DFT results

Within DFT (PBEsol), Au12Zn3Sn (P4/mmm) is found to have a formation energy of -0.10 eV/atom.